First-principles data

DFT (r2SCAN) run on Li3MnN2 (Cmcm) finished: volume = 10.6 Å3/atom